Simulation summary

amorphous HfO₂ with 6.7 OH groups/nm², F atom (bonded to Hf of the surface) of reacted ClF3 (split into ClF (with no bond to the surface) and 2 × F (on Hf)), areal coverage of 0.84 per square nanometer by r2SCAN ΔSCF on r2SCAN+rVV10 geometries (remark: not checked against measurements; one small patch, and a learned potential made the glass; other products may be lower) => core-level F 1s binding-energy shift (relative to F bonded to Cl in gaseous ClF3, a mean over 3 such atoms) -4.94 eV, initial-state part of the F 1s shift (relative to F bonded to Cl in gaseous ClF3, a mean over 3 such atoms) -3.44 eV, final-state (screening) part of the F 1s shift (relative to F bonded to Cl in gaseous ClF3, a mean over 3 such atoms) -1.50 eV